First-principles data

## ZrI2 (Pmn21)
rev-vdW-DF2 results
shortest I-Zr distance: 2.905 Å
shortest Zr-Zr distance: 3.187 Å